DFT results

DFT (r2SCAN) predicts that an extra Sc atom in porous organosilicate glass (SiCOH) with two methyl groups to three Si (charge +2, mean over cells' lowest sites) (remark: the glass is a bond-switching model) has a Bader charge of Sc of 1.64 e and a net spin moment of 1 μB.